Computed values

[r2SCAN+rVV10] rock salt Al0.75Sc0.25N with Ga on 33.3% of the cation sites, stress-free, one quasi-random Al20Ga16Sc12N48 cell: lattice constant a = 4.224 Å
[r2SCAN+rVV10] a (100) superlattice of anatase TiO2 and ZrO2, 2 and 1 cation planes in turn, stress-free, space group C2/m (remark: not checked against measurements): ECoN(Zr) = 5.9, maximum deviation of zirconium from its ideal crystallographic position = 0.08 Å, maximum deviation of oxygen from its ideal crystallographic position = 0.16 Å
[ωB97X-D3(BJ)] gaseous Ga(hfac)⁺, doublet, cation of: (hexafluoroacetylacetonato)gallium: ZPE = 1.859 eV
[PBEsol ΔSCF on r2SCAN+rVV10 geometries] hydroxyl-covered (0001) face of alpha-Al2O3 bearing 15.3 bridged OH groups per square nanometre, Cl atom (in Cl3Ti; bonded to Ti; accepting an H bond from O; Cl-Ti 2.34 Å) of the adsorbed product of the step O-H* + TiCl4 → O-TiCl3* + HCl, 0.73 nm⁻² coverage (remark: its lab check passed, but had no case like this; the product may have lower forms): Cl 2p3/2 core ionization energy (relative to the vacuum level of the surface with no adsorbate, calibrated using one experimental peak) = 202.08 eV
[HSE06] polar-oriented Al0.25Ga0.75N with Si3N4 overlayers, N atom (bonded to 1 H at 1.01 Å and 2 Si at 1.68 to 1.72 Å; 3.6 Å from the defect's centre; 3.2 Å into the amorphous Si3N4 from the interface at the metal face (0001) of Al0.25Ga0.75N) at an N vacancy (charge +1; 3.4 Å into the amorphous Si3N4 from the interface at the metal face (0001) of Al0.25Ga0.75N) in a stack (remark: one small model of the interface): IAO-derived net atomic charge q(N) in the ground state = -1.04 e
[r2SCAN-D4//ωB97X-D3(BJ)] gas-phase dissociative electron attachment e⁻ + SnMe3I → SnMe3⁻ + I (remark: not checked against measurements): thermochemical threshold Eth(0 K) = 1.49 eV
[r2SCAN ΔSCF on r2SCAN+rVV10 geometries] hydroxylated α-cristobalite SiO2(101) (single silanols, 4.9 OH/nm²), N atom (in C8H19HfN2; bonded to 2 C and Hf) of the adsorbed product of the step O-Hf(NEt2)3* → O-Hf(NEt2)(NEtCHMe)* + HNEt2 (earlier: Hf(NEt2)4 binds at O-H and loses NEt2 as HNEt2), 0.61 nm⁻² coverage (remark: its lab check passed, but had no case like this; the product may have lower forms): N 1s core ionization energy (relative to the vacuum level of the surface with no adsorbate, calibrated using one experimental peak) = 402.33 eV
[HSE06 on r2SCAN geometries] amorphous Ga2O3, O atom (bonded to 4 Ga; to 3 Ga without the defect; 2.58 Å from the defect) at interstitial H (charge -1; as H on metal; nearest metals Ga at 1.6 Å, Ga at 2.5 Å, Ga at 2.6 Å, Ga at 2.8 Å and Ga at 3.7 Å) (remark: such values missed their lab check; a learned potential made the glass; usually not the lowest form at this charge; includes a lasting rearrangement of the glass): ¹⁷O quadrupole coupling constant (C_Q) = 2.59 MHz
[r2SCAN] one F atom replacing one O atom in amorphous In-Ga-Zn oxide (In:Ga:Zn atomic ratio 2:3:1), at an O site originally bonded to Ga at 1.86 Å, In at 2.05 Å, Ga at 2.23 Å, Fermi level at the conduction band minimum, against ½F2 and ½O2 (remark: a learned potential made the glass; not checked against measurements; one site in one model; may include the glass's own relaxation): ΔEf (charge +1) = -0.86 eV, ΔEf (charge -1) = -0.14 eV
[PBEsol ΔSCF on r2SCAN+rVV10 geometries] hydroxylated (-111) surface of monoclinic HfO2 (2.3 terminal OH/nm², 2.3 bridging OH/nm², 2.3 H2O/nm²), surface O atom (bonded to H and 3 Hf; donating an H bond to O; 1.5 Å below the adsorbate-free surface's top heavy atom) beside reacted HCOOH (split into CHO2 (on Hf) and H (on O)), 0.76 nm⁻² coverage (remark: its lab check passed, but had no case like this; other products may be lower): O 1s core ionization energy (relative to the vacuum level of the surface with no adsorbate, calibrated using one experimental peak) = 536.32 eV, oxygen 1s core-electron binding energy shift (ΔCEBE) from the same level in the substrate = 1.43 eV
[RPBE] Ir/Ir(111), single adatom at an A-type step with alternating Ir and Ag edge atoms (remark: the same calculation in r2SCAN+rVV10 missed its lab check on metal adatoms; the adatom is metastable, as it's lower once it enters or rearranges the surface; the added element's arrangement is assumed): adsorption energy of the adatom attached to the step from the lower terrace, free-atom reference (negative = bound) = -5.797 eV
[LAK on r2SCAN geometries] amorphous InZnO_x (In/Zn = 1/3), H atom (neighbours Zn at 1.64 Å (which has 3 O), Zn at 1.75 Å (3 O); nearest O at 2.64 and 2.97 Å) at an O vacancy holding one H (charge +1; as H on metal; the missing O was bonded to 4 Zn; nearest metals Zn at 1.7 Å, Zn at 2.0 Å, Zn at 2.4 Å, Zn at 2.6 Å and Zn at 3.4 Å) (remark: such values missed their lab check, which had only other elements; a learned potential made the glass; includes a lasting rearrangement of the glass): ²H quadrupolar coupling constant (C_Q) = 0.048 MHz, η (EFG) = 0.70
[HSE06] a Si dangling bond (backed by three N) with P in place of the Si near the interface of SiO2 on Si3N4, 6.8 Å into the amorphous Si3N4 from interface 1 (remark: one site in one model; a metastable level; this method missed its lab check): defect level (+2/+1) above EV of a-Si3N4 = 2.08 eV, defect level (+1/0) above EV of a-Si3N4 = 1.17 eV, defect level (-1/-2) above EV of a-Si3N4 = 3.02 eV
[optB88-vdW//rev-vdW-DF2] the reaction MoBr4(g) + 8 SiH2I2(g) → MoSi2(s) + 4 SiI4(g) + 2 SiBr2(g) + 8 H2(g) (remark: this method missed its lab check, putting depositions too far uphill): reaction energy without zero-point or thermal corrections = -0.77 eV, reaction free energy at 200 °C with each gas at 1 bar = -3.05 eV, reaction free energy at 300 °C with each gas at 1 bar = -3.46 eV, reaction free energy at 400 °C with each gas at 1 bar = -3.88 eV
[r2SCAN] the fcc Cu(111) / Al3-terminated C15 Al2Ca(111) junction, listed from the bottom up, matched at 19:4 surface cells, strained by up to 1.2%, each crystal's close-packed rows turned from the last one's by 23° (remark: an idealized interface; a layer is distorted or partly rebuilt): Cu–Al2Ca interlayer spacing (Cu bottom, Al2Ca top) = 1.68 Å, closest Cu–Al contact across the lower Cu/upper Al2Ca interface = 2.33 Å, closest Cu–Ca contact across the lower Cu/upper Al2Ca interface = 3.35 Å
[RPBE] Co [P63/mmc], Ar at an Co lattice site, (0001)⟨11-20⟩ edge dislocation,, 1/3⟨11-20⟩(0001) slip system, line direction ξ = ⟨1-100⟩, 1 defect per 8.7 Å of line length (remark: the same calculation in r2SCAN missed its lab check in other metals): dislocation binding energy Eb (Eb > 0 means attraction) = 1.17 eV
[ωB97M-V/SMD//B3LYP-D4] aqueous cleavage of the Si-O bond of Si(CH3)3-OSi(OH)3 (a cluster model of a silylated oxide or low-k film) by water (helped by H2SO4), direct mechanism with no adduct intermediate, 3 additional explicit waters, preformed etchant complex at 1 mol/L (remark: this method missed its lab check): largest free energy barrier at 25 °C measured from the reactants or any preceding minimum = 82.8 kJ mol⁻¹, log10 of the reaction rate per bond in 1/s from the Eyring equation at 25 °C with the preassociated etchant complex at 1 M = -1.7
[ωB97M-V//ωB97X-D3(BJ)] dissociative ionization of gas-phase Zn(GeH3)Cl by electron impact to give Zn(GeH3)⁺ + Cl + 2e⁻ (remark: not checked against measurements): thermochemical threshold Eth(0 K) = 11.37 eV
[HSE06] wurtzite-structure Al0.75Sc0.25N containing 8.33 at.% magnesium and 8.33 at.% silicon relative to total cations, cell and ions relaxed to zero stress, single Al28Sc12Si4Mg4N48 SQS cell (remark: this method missed its lab check): calculated bandgap (counting any defect levels) = 4.0 eV
[r2SCAN] amorphous In-Ga-Zn-O (In:Ga:Zn = 1:2:1) (remark: a learned potential made the glass): proportion of O atoms with CN = 2 = 0 %, proportion of O atoms with CN = 3 = 62 %, proportion of O atoms with CN = 4 = 37 %, proportion of O atoms with CN = 5 = 0 %
[ωB97M-V//ωB97X-D3(BJ)] gaseous InH(OMe)⁺, cation of: hydrido(methoxo)indium: spin multiplicity of the ground state = 1
[harmonic transition-state theory on rev-vdW-DF2] O-transfer step from adsorbed CH3C(O)N to the Cu(111) surface, CH3C(O)N* → CH3CN* + O* (remark: this method missed its lab check on barriers): log10(k1/s⁻¹), forward step, T = 200 °C = 1.5, log10(k1/s⁻¹), forward step, T = 300 °C = 3.5, log10(k1/s⁻¹), forward step, T = 400 °C = 4.9, log10(k_rev/s⁻¹) at 300 °C, per site at unit coverages = 9.6
[PBEsol ΔSCF on r2SCAN+rVV10 geometries] silicon (111) surface with one CH3 bonded to every outermost atom, F atom (in BF2; bonded to B; one of 2 alike) of reacted BF3 (split into CH3BF2 (with CH3 from the slab, with no bond to the surface) and F (on Si)), 0.87 nm⁻² coverage (remark: not checked against measurements; other products may be lower): F 1s binding energy shift relative to F bonded to B in gas-phase BF3 = -3.00 eV
[r2SCAN] HfSiO4 [I41/amd], H_i-H_i complex, charge -2, C2 symmetry, local vibrational mode: the highest of 4, shared by the defect's H and H: proportion of the vibrational mode's kinetic energy carried by one atom of the defect's hydrogen pair = 0.49, fraction of the mode's kinetic energy on the other of the two defect H atoms = 0.48, angle between the c axis and the displacement of one of the two H atoms in the defect = 64 °